We ran r2SCAN+rVV10 on Cs2(C6HO4Cl2)2(C6H2O4Cl2)·6H2O [P-1] and found that its electrons per atom (filled shells, Cs 5p) is 6.0, its band centre from the valence band top (filled shells, Cs 5p) is -6.67 eV, its electrons per atom (filled shells, H 1s) is 0.4, its band centre from the valence band top (filled shells, H 1s) is -8.01 eV, its electrons per atom (filled shells, C 2p) is 2.2 and its band centre from the valence band top (filled shells, C 2p) is -6.00 eV.

When Sc4MgCu3 [Pmmm] is calculated with r2SCAN meta-GGA, the electrons per atom (filled shells, Sc 3d) is 2.0, the band centre from the Fermi level (filled shells, Sc 3d) is -1.60 eV, the electrons per atom (filled shells, Cu 3d) is 9.7 and the band centre from the Fermi level (filled shells, Cu 3d) is -3.24 eV.

We ran r2SCAN+rVV10 on NaTl3In4I8 [R-3m] and found that its electrons per atom (filled shells, I 5p) is 5.3 and its band centre from the valence band top (filled shells, I 5p) is -2.55 eV.

We ran r2SCAN meta-GGA on SrSeO4 [I4_1/amd] and found that its electrons per atom (filled shells, Se 4p) is 1.4, its band centre from the valence band top (filled shells, Se 4p) is -5.03 eV, its electrons per atom (filled shells, O 2p) is 5.0 and its band centre from the valence band top (filled shells, O 2p) is -1.85 eV.

We ran r2SCAN meta-GGA on Mg3Pt2Zn [Cmmm] and found that its electrons per atom (filled shells, Pt 5d) is 9.5, its band centre from the Fermi level (filled shells, Pt 5d) is -3.30 eV, its electrons per atom (filled shells, Zn 3d) is 10 and its band centre from the Fermi level (filled shells, Zn 3d) is -7.67 eV.

When Nb2CoIrGe2 [Pm] is calculated with r2SCAN meta-GGA, the electrons per atom (filled shells, Ge 4s) is 1.3, the band centre from the valence band top (filled shells, Ge 4s) is -8.95 eV, the electrons per atom (filled shells, Ge 4p) is 3.0 and the band centre from the valence band top (filled shells, Ge 4p) is -3.01 eV.

We ran r2SCAN meta-GGA on KAsClF3 [P-1] and found that its electrons per atom (filled shells, Cl 3p) is 5.6, its band centre from the valence band top (filled shells, Cl 3p) is -0.77 eV, its electrons per atom (filled shells, F 2p) is 5.6 and its band centre from the valence band top (filled shells, F 2p) is -4.32 eV.

We ran r2SCAN meta-GGA on Y2Pd2O5 [P4_2/m] and found that its electrons per atom (filled shells, Y 4d) is 1.2, its band centre from the valence band top (filled shells, Y 4d) is -3.77 eV, its electrons per atom (filled shells, Pd 4d) is 8.6, its band centre from the valence band top (filled shells, Pd 4d) is -2.41 eV, its electrons per atom (filled shells, O 2p) is 4.9 and its band centre from the valence band top (filled shells, O 2p) is -3.61 eV.

When C8H8Cl2O6 [P21/c] is calculated with r2SCAN+rVV10, the electrons per atom (filled shells, C 2p) is 2.5, the band centre from the valence band top (filled shells, C 2p) is -5.18 eV, the electrons per atom (filled shells, H 1s) is 0.5, the band centre from the valence band top (filled shells, H 1s) is -6.80 eV, the electrons per atom (filled shells, O 2p) is 4.8 and the band centre from the valence band top (filled shells, O 2p) is -3.82 eV.

We ran r2SCAN meta-GGA on Sr3Pt2Ge4 [C2/m] and found that its electrons per atom (filled shells, Pt 5d) is 9.1, its band centre from the Fermi level (filled shells, Pt 5d) is -3.68 eV, its electrons per atom (filled shells, Ge 4s) is 1.6, its band centre from the Fermi level (filled shells, Ge 4s) is -8.58 eV, its electrons per atom (filled shells, Ge 4p) is 3.2 and its band centre from the Fermi level (filled shells, Ge 4p) is -2.81 eV.

We ran r2SCAN meta-GGA on V4GeC2Sb [P-6m2] and found that its electrons per atom (filled shells, C 2p) is 3.3, its band centre from the Fermi level (filled shells, C 2p) is -4.52 eV, its electrons per atom (filled shells, Sb 5s) is 1.6, its band centre from the Fermi level (filled shells, Sb 5s) is -10.27 eV and its electrons per atom (filled shells, Sb 5p) is 3.4.

When CuZnP2O7 [P-1] is calculated with r2SCAN+U, the electrons per atom (filled shells, Cu 3d) is 9.2, the band centre from the valence band top (filled shells, Cu 3d) is -3.12 eV, the electrons per atom (filled shells, Zn 3d) is 10, the band centre from the valence band top (filled shells, Zn 3d) is -3.72 eV, the electrons per atom (filled shells, P 3p) is 1.1 and the band centre from the valence band top (filled shells, P 3p) is -5.61 eV.